Computed values

P-3m1 TiS2(0001) on I4/mcm TlSe(110)
functional: r2SCAN+rVV10 with HSE06 band edges
valence band step from TlSe to TiS2: -0.445 eV
conduction band step from TlSe to TiS2: -0.353 eV

Pmc21 ScAlN2(010) [wurtzite (10-10)] on Fm-3m NdN(100), fit 2
functional: r2SCAN+rVV10 with HSE06 band edges
remark: 4f levels left out
valence band step from NdN to ScAlN2: -0.641 eV
conduction band step from NdN to ScAlN2: 3.07 eV

triclinic HfZrO4(001) [baddeleyite (001)]/monoclinic BiVO4(010) stack
functional: r2SCAN+rVV10 with HSE06 band edges
valence band step from BiVO4 to HfZrO4: -0.581 eV
conduction band step from BiVO4 to HfZrO4: 1.65 eV

cubic Li2Se(110)/tetragonal CuInS2(101) stack
functional: r2SCAN+rVV10 with HSE06 band edges
valence band step from CuInS2 to Li2Se: -0.697 eV
conduction band step from CuInS2 to Li2Se: 1.79 eV

orthorhombic Bi2TeO5(100)/cubic SrTiO3(100) stack
functional: r2SCAN+rVV10 with HSE06 band edges
valence band step from SrTiO3 to Bi2TeO5: 0.456 eV
conduction band step from SrTiO3 to Bi2TeO5: 0.208 eV

R-3c Cr2O3(01-12) on R-3c Al2O3(01-12), fit 2
functional: r2SCAN+rVV10 with HSE06 band edges
valence band step from Al2O3 to Cr2O3: 1.16 eV
conduction band step from Al2O3 to Cr2O3: -2.50 eV

P42/ncm AuBr(001) on P63/mmc SrIn2P2(0001)
functional: r2SCAN+rVV10 with HSE06 band edges
valence band step from SrIn2P2 to AuBr: -1.17 eV
conduction band step from SrIn2P2 to AuBr: 0.336 eV

tetragonal Ba2OTe(001)/triclinic HfZrO4(001) [baddeleyite (001)] stack
functional: r2SCAN+rVV10 with HSE06 band edges
valence band step from HfZrO4 to Ba2OTe: 2.55 eV
conduction band step from HfZrO4 to Ba2OTe: -0.398 eV

hexagonal YCuO2(11-22)/orthorhombic Rh2S3(100) stack
functional: r2SCAN+rVV10 with HSE06 band edges
valence band step from Rh2S3 to YCuO2: -0.728 eV
conduction band step from Rh2S3 to YCuO2: 2.06 eV

orthorhombic LaAsTe(100)/β-PbF2(111) stack
functional: r2SCAN+rVV10 with HSE06 band edges
valence band step from PbF2 to LaAsTe: 4.64 eV
conduction band step from PbF2 to LaAsTe: -0.330 eV

tetragonal La2O2Te(101)/zircon-type GdVO4(100) stack
functional: r2SCAN+rVV10 with HSE06 band edges
remark: 4f levels left out
valence band step from GdVO4 to La2O2Te: 3.75 eV
conduction band step from GdVO4 to La2O2Te: 1.91 eV

cubic Cu3TaSe4(110)/cubic MgAl2O4(110) stack
functional: r2SCAN+rVV10 with HSE06 band edges
valence band step from MgAl2O4 to Cu3TaSe4: 3.58 eV
conduction band step from MgAl2O4 to Cu3TaSe4: -1.30 eV

tetragonal PbF4(001)/β-Zr2N2S(0001) stack
functional: r2SCAN+rVV10 with HSE06 band edges
valence band step from Zr2N2S to PbF4: -3.24 eV
conduction band step from Zr2N2S to PbF4: -0.919 eV

P2/c NiWO4(010) on P2/c MgWO4(010)
functional: r2SCAN+rVV10 with HSE06 band edges
valence band step from MgWO4 to NiWO4: 0.866 eV
conduction band step from MgWO4 to NiWO4: -0.0609 eV

orthorhombic ScAlN2(110) [wurtzite (10-10)]/trigonal SiO2(10-11) stack, coincidence cell 2
functional: r2SCAN+rVV10 with HSE06 band edges
valence band step from SiO2 to ScAlN2: 2.59 eV
conduction band step from SiO2 to ScAlN2: -1.07 eV

chalcopyrite CuBS2(103)/paraelectric BaAl2O4(0001) stack
functional: r2SCAN+rVV10 with HSE06 band edges
valence band step from BaAl2O4 to CuBS2: 1.76 eV
conduction band step from BaAl2O4 to CuBS2: -1.13 eV

Ibam SiSe2(010) on P4/nmm AgLaOS(001), fit 2
functional: r2SCAN+rVV10 with HSE06 band edges
valence band step from AgLaOS to SiSe2: -1.86 eV
conduction band step from AgLaOS to SiSe2: -1.59 eV

rhombohedral InSe(0001)/cubic BeS(111)B stack
functional: r2SCAN+rVV10 with HSE06 band edges
valence band step from BeS to InSe: 0.109 eV
conduction band step from BeS to InSe: -2.85 eV

orthorhombic Te2SO7(010)/tetragonal ThOTe(001) stack
functional: r2SCAN+rVV10 with HSE06 band edges
valence band step from ThOTe to Te2SO7: -4.18 eV
conduction band step from ThOTe to Te2SO7: 0.100 eV

trigonal AlPO4(0001)/palmierite-type Sr3V2O8(0001) stack
functional: r2SCAN+rVV10 with HSE06 band edges
valence band step from Sr3V2O8 to AlPO4: -0.569 eV
conduction band step from Sr3V2O8 to AlPO4: 2.04 eV

cubic RbI(100)/cubic BaSnO3(100) stack
functional: r2SCAN+rVV10 with HSE06 band edges
valence band step from BaSnO3 to RbI: 0.610 eV
conduction band step from BaSnO3 to RbI: 2.63 eV

cubic Sc4C3(100)/scheelite-type ZrGeO4(001) stack
functional: r2SCAN+rVV10 with HSE06 band edges
valence band step from ZrGeO4 to Sc4C3: 5.44 eV
conduction band step from ZrGeO4 to Sc4C3: 0.591 eV

hexagonal Sc2O2S(0001)/TiO2(100) [P4_2/mnm] stack
functional: r2SCAN+rVV10 with HSE06 band edges
valence band step from TiO2 to Sc2O2S: 1.17 eV
conduction band step from TiO2 to Sc2O2S: 1.03 eV

Fm-3m HgF2(111) on P21/c GeS2(001)
functional: r2SCAN+rVV10 with HSE06 band edges
valence band step from GeS2 to HgF2: -1.16 eV
conduction band step from GeS2 to HgF2: -2.14 eV